{"formula": "tetragonal SnO2 (P42/mnm) with 3.12% of the O atoms replaced by Se (1.7×10²¹ cm⁻³)", "case": "periodic charge-neutral dopants, lattice of the undoped crystal from r2SCAN, site point group m, no spin-orbit coupling", "xc": "HSE06 on r2SCAN geometries", "remark": "not checked against measurements; another form is close in energy, and other methods may prefer it", "calculated mean energy of the second-lowest Se p level in the gap (above the valence band edge) [eV]": 1.07, "calculated bottom of the second-lowest Se p level in the gap (above the valence band edge) [eV]": 1.03, "calculated top of the second-lowest Se p level in the gap (above the valence band edge) [eV]": 1.10, "filling of the second-lowest Se p level in the gap [%]": 100, "share on Se of the second-lowest Se p level in the gap [%]": 49}